First-principles data

With r²SCAN, we obtain for LiCr$_{2}$S$_{4}$ (Fd$\bar{3}$m, no. 227) a Cr magnetic moment of 2.67 Bohr magnetons and a S magnetic moment of -0.19 Bohr magnetons.
Calculations on FeNi$_{2}$Cu (P4/mmm, no. 123) with r²SCAN yield a Fe magnetic moment of 2.98 Bohr magnetons and a Ni magnetic moment of 0.63 Bohr magnetons.